DFT results

We ran MACE-MPA-0 (machine-learned potential) on ZnCu2O3 (Cmmm) and found that its lowest optical phonon at the zone centre (negative if imaginary) is -248.8 cm⁻¹.

When La$_2$ScInO$_6$ (P2$_1$/c) (at 6 GPa) is calculated with PBEsol, the volume is 13 Å³ per atom.

When MoCoPt$_2$ (Pmm2) (up-up-down-down spin configuration) is calculated with HISS (remark: doubtful), the energy relative to the parallel start is -4.502 meV per Co atom.

We ran PET-MAD-S 1.6 (machine-learned potential) on Au$_2$CdGeSe$_3$Te (Cm) and found that its formation energy is -0.2 eV per atom.

We ran r²SCAN+SOC on TaZrSe2 (P63/mmc) and found that its volume is 22 Å³ per atom.

We ran PBEsol on TiAgF6 (Fm-3m) and found that its formation energy is -2.5 eV per atom.

When Sr$_3$PtAl$_2$InSn$_2$ (Amm2) is calculated with rMS-RPBEl (remark: doubtful: it includes the strain energy of another functional's geometry), the formation energy is -0.6 eV per atom.

When Ag$_2$CdSiSeTe$_3$ (Cm) (Cm ordered phase, 50% dissimilar pairs) is calculated with r2SCAN, the volume is 30 Å³ per atom.